Simulation summary

Na3Li2InO4 [C2] by vdW-DF-cx (remark: doubtful: the cell and its end members may not have kept one structure) => energy of mixing ΔE$_{mix}$ (reference states: Li$_5$InO$_4$ and Na$_5$InO$_4$, both in space group C2/m) 59.10 meV atom⁻¹